the gas-phase dissociative electron attachment e⁻ + ZrCp(NH2) → Zr(NH2) + Cp⁻ was studied in ωB97M-V//ωB97X-D3(BJ) (remark: not checked against measurements; a ground state's spin is unsure), where its thermochemical threshold at 0 K equals 2.66 eV. A phosphorus–vacancy defect pair (PGe–VSi) in zinc-blende SiGe (an ordered alloy, charge 0, spin 1/2, about Cs symmetry, nucleus: Si with 4 Ge at 2.40 Å, 6.08 Å from the atom with the most spin) was studied in HSE06 (remark: the isotropic part lacks core polarization), where its ²⁹Si isotropic hyperfine coupling constant equals -11.8 MHz and its anisotropic ²⁹Si hyperfine constant b (A∥ = a + 2b) equals -2.09 MHz. The reaction [C2H3O2]* + Hf(NMe2)4 → NMe2* + [C2H3O2]Hf(NMe2)3* (Hf(NMe2)4 = tetrakis(dimethylamido)hafnium) at a full inhibitor layer of acetic acid (bound by AcOH + OH* → C2H3O2* + H2O; 4.1 per nm²), less one molecule per cell, on amorphous MoO<sub>3</sub> slab with a surface OH density of 4.1 per nm², modeling the native oxide on molybdenum (10 Pa gas pressure, 1.46 nm² cell) was studied in transition-state theory on optB88-vdW//r2SCAN+rVV10 (remark: not checked against measurements; from a constrained structure, not a true saddle; its electronic state is in doubt; one patch of a glass that a learned potential made; the reference layer relaxed to a lower form; with estimated vibrations), where its base-10 logarithm of the unimolecular rate constant from the adsorbed state in s⁻¹ at 250 °C equals 9.9. Within r2SCAN+rVV10, Ti(OiPr)4 adsorbed on bare monoclinic ZrO2(-111) (adsorbed as the whole molecule, 0.56 per square nanometre) (remark: at best metastable, as a reacted form is lower in r2SCAN+rVV10) is found to have a surface distortion energy of 0.54 eV, an energy cost of distorting the adsorbate from its free geometry to its adsorbed geometry of 1.17 eV, an E<sub>int</sub> between the deformed adsorbate and surface of -5.47 eV and a ΔE<sub>c</sub>,nl on adsorption (nonlocal dispersion term) of -1.13 eV. Within HSE06 at r2SCAN's lattice, a nitrogen–tin defect pair (NSi–SnSi) in diamond cubic Si (charge state -1, Cs symmetry, close to C3v) is found to have a mean N–Si distance over 3 neighbors of the defect N atom in a 64-site cell with one k-point of 1.838 Å. Within DD-PBE0 on r2SCAN geometries, an extra aluminum atom in fluorosilicate glass (SiOF) with F content of 7% (net charge +2, Fermi energy at midgap, cell average over ground-state sites) (remark: not checked against measurements; the glass is a bond-switching model) is found to have a solution energy referenced to the isolated Al atom of -1.42 eV. the gas-phase oxidative addition RhCp + H2O → RhHCp(OH) was studied in ωB97X-D3(BJ), where its ΔS‡ (298 K, 1 bar, singlet path, vs. separated reactants) equals -140.9 J/(mol K) and its ΔZPVE from the separated reactants to the singlet TS equals -2.6 kJ mol⁻¹. the intermediate in the aqueous oxidation of the Si-Si bond of Si(SiH3)(SnH3)(OH)-SiH3 (a cluster model of SiGeSn) by HO2⁻ (3 further explicit waters, etchant at 1 mol/L, multistep oxidation; at this point: with the bond whole) was studied in ωB97M-V/SMD//B3LYP-D4, where its WBI(Si–Si_leaving) equals 0.93, its net atomic charge of the silicon centre from intrinsic atomic orbitals equals 0.41 e and its IAO-derived partial atomic charge on the Si being displaced equals 0.48 e. Within PBEsol at r2SCAN's lattice, a carbon–strontium defect pair (CO–SrHf) in HfZrO<sub>4</sub> (Pc) (C1-symmetry defect of charge +4 at a 3-fold coordinated oxygen site, polar orthorhombic structure with alternating (001) layers of hafnium and zirconium) (remark: the structure changed as it relaxed) is found to have an interatomic distance d_C–O from the defect C, averaged over 3 adjacent O atoms of 1.286 Å. the 12-cation-layer α-Al<sub>2</sub>O<sub>3</sub>(10-10) slab (corundum, R-3c) in vacuum (top and bottom surfaces each with 3 NH<sub>3</sub> added per 62 Å², Miller indices of the 4.8 × 4.8 × 13.0 Å cell) was studied in PBEsol on r2SCAN+rVV10 geometries (remark: not checked against measurements; sensitive to the arrangement of H), where its abs(E<sub>vac</sub>(top face) − E<sub>vac</sub>(bottom face)) equals 0.00 eV. Within PBEsol ΔSCF on r2SCAN+rVV10 geometries, a C atom (bonded to 3 H and C) of intact adsorbed HexSH on dried amorphous SiO2, with strained, exposed Si and 1.4 free OH per nm² (coverage 0.69 per nm²) (remark: its lab check passed, but had no case like this; one small patch, and a learned potential made the glass; the surface is metastable, as it has a lower form) is found to have a binding energy E<sub>b</sub> of the carbon 1s level with respect to the vacuum level of the surface without adsorbates (calibrated to one measured line) of 289.87 eV. A nitrogen–silicon defect pair (NO–SiIn) in bixbyite In<sub>2</sub>O<sub>3</sub> (charge +3, spin 1/2, on the In site with 6 O at a mean 2.19 Å, about C1 symmetry, nucleus: Si with 4 O at 1.73 to 1.82 Å and 1 N at 1.79 Å, part of the defect, 1.79 Å from the atom with the most spin) was studied in HSE06, where its atomic spin population (Voronoi partitioning) equals 0.000 electrons, its N<sub>s</sub>↑ − N<sub>s</sub>↓ in the atom's PAW sphere equals -0.004 electrons, its atomic p spin population ρ<sub>p</sub> (PAW sphere) equals -0.006 electrons and its atomic d spin population ρ<sub>d</sub> (PAW sphere) equals 0.003 electrons. •Si≡(Ge,O,Si) dangling bond near the interface of the HfO<sub>2</sub>/SiO<sub>2</sub>/Si<sub>0.75</sub>Ge<sub>0.25</sub>(001) stack with the Si<sub>0.75</sub>Ge<sub>0.25</sub> strained to Si (0.6 Å into the Si0.75Ge0.25 from interface 1, the upper (001) face of Si0.75Ge0.25 against SiO2, total charge 0, reaction: Si-H + NH3 → Si-NH2 + H2) was studied in RPBE + transition-state theory with a kT/h prefactor (remark: one path at one site in one model; an end point may not be fully relaxed; not checked against measurements), where its common logarithm of the forward rate coefficient in s⁻¹, with zero-point correction, at 125 °C equals -33.2 and its common logarithm of the forward rate coefficient in s⁻¹, with zero-point correction, at 400 °C equals -14.1. Within r2SCAN-D4/SMD//B3LYP-D4, the scission by HF(aq) with CH3COOH(aq) of the Si–N bond in the Si(NH<sub>2</sub>)<sub>3</sub>-NH<sub>2</sub> cluster model of SiN_x (3 more waters included explicitly, 1 mol dm⁻³ etchant with its components already associated, proceeds associatively) (remark: this method missed its lab check) is found to have a ΔG of the reactant complex vs. separated reactants (25 °C) of -22.3 kJ mol⁻¹, a first transition-state free energy referenced to the reactants at infinite separation (silicon–fluorine bond formation, 25 °C) of -7.2 kJ mol⁻¹, a relative free energy ΔG of the adduct IM1 at 25 °C (separated reactants taken as zero) of -57.4 kJ mol⁻¹, a Gibbs free energy change from the separated reactants to the second intermediate, an adduct, at 25 °C of -84.6 kJ mol⁻¹, a relative Gibbs energy of intermediate 3 (adduct, 25 °C, separated reactants = 0) of -54.0 kJ mol⁻¹ and a Gibbs free energy change from the separated reactants to the fourth intermediate (an adduct) at 25 °C of -69.5 kJ mol⁻¹. Within PBEsol on r2SCAN geometries, an Sn atom dissolved interstitially in amorphous InGaZnO<sub>4</sub> (q = +4 e, averaged over the simulation cells) (remark: not checked against measurements; a learned potential made the glass; a lower path may be missing) is found to have an activation barrier for moving 10 Å from the ground-state site of 3.50 eV. Within r2SCAN+rVV10, the CsCl-type RhAl(110) / one sheet of graphene / CsCl-type RhAl(110) junction (listed from the bottom up, matched at 5:12:5 surface cells, strained by up to 0.6%, each crystal's close-packed rows turned from the last one's by 5° then 5°, taking the sheet's zigzag rows) (remark: the same calculation in r2SCAN missed its lab check; an idealized interface) is found to have a work of adhesion (between the graphene and the upper RhAl) of 0.45 J/m².